DFT results

| Compound | Space group | System | Theory | ²⁷Al nuclear quadrupole coupling constant (NQCC) [MHz] | Integrated spin magnetization in the atom's Voronoi volume [electrons] |
|---|---|---|---|---|---|
| alpha-alumina | R-3c, no. 167 | Ta(Al), charge -1, spin 3/2, about C3 symmetry, nucleus: Al with 6 O at 1.81 to 1.98 Å, 3.55 Å from the atom with the most spin, mean of 3 alike | PBEsol on HSE06 geometries | -4.20 | 0.006 |
| wurtzite aluminum nitride | P6_3mc, no. 186 | Co(Al), charge -1, spin 3/2, about C3v symmetry, nucleus: Al with 4 N at 1.89 Å, 4.99 Å from the atom with the most spin | PBEsol on HSE06 geometries | 0.47 | 0.002 |